Calculated properties

According to DLPNO-CCSD(T)/CBS//B3LYP-D4 plus ωB97M-V/SMD solvation with no outer waters, the ligand-exchange equilibrium [Hf(HO2)(OH)3(H2O)2] + H2O2 ⇌ [Hf(HO2)2(OH)2(H2O)2] + H2O in water (ligand, in any protonation state: peroxide) (remark: not checked against measurements, and ωB97M-V/SMD's mean absolute error on binding constants is 8.1 log units) has a log10 of the equilibrium constant at 25 °C of -0.9. According to transition-state theory on HSE06-D3(BJ)//r²SCAN+rVV10, the reaction O-H* + RuCpEt(CO)2 → O-Ru(C5H5)(CO)2* + C2H6 (RuCpEt(CO)2 = dicarbonyl(cyclopentadienyl)(ethyl)ruthenium) on OH-terminated amorphous SiO2 (4.1 OH nm⁻²) (surface cell area 1.45 nm², p = 10 Pa) (remark: r2SCAN+rVV10 missed its lab check on sticking probabilities; an approximate top, which may be no true saddle; one patch of a glass that a learned potential made; the slab has a lower form) has a log10 of the net rate per site in s⁻¹, ignoring competing reactions (150 °C) of -1.5, a log10 of the net rate per site in s⁻¹, ignoring competing reactions (250 °C) of -1.5, a log10 of the net rate per site in s⁻¹, ignoring competing reactions (350 °C) of -1.4 and a log10 of the net rate per site in s⁻¹, ignoring competing reactions (450 °C) of -1.3. At the r²SCAN+rVV10 level, a vacuum-separated ZrO2 (-111) slab containing 6 cation layers and constructed from the monoclinic structure (space group P21/c) (bare, doped with 1 Al for Zr and 1 interstitial H per 44 Å² cell, dopants in the second cation layer) (remark: this method missed its lab check) shows a segregation energy from the film's middle (negative if favorable) of -0.241 eV per Al. At the r²SCAN+rVV10 level, polar orthorhombic (Pca21) HfO2 with In on 6.25% of the cation sites and Nb on 6.25% of the cation sites (stress-free, one quasi-random Hf28In2Nb2O64 cell, uniform polarization reversal with the polar and spacer layers swapping roles) shows a mean travel of the anions relative to the cations of 0.573 Å and an effective charge of an anion over its travel of -1.96 e.